According to r2SCAN, orthorhombic Ag3SeF8 [C222, orthorhombic] has an electrons per atom (filled shells, Ag 4d) of 9.7, a band centre from the Fermi level (filled shells, Ag 4d) of -1.87 eV, an electrons per atom (filled shells, Se 4p) of 1.7, a band centre from the Fermi level (filled shells, Se 4p) of -7.37 eV, an electrons per atom (filled shells, F 2p) of 5.5 and a band centre from the Fermi level (filled shells, F 2p) of -4.36 eV.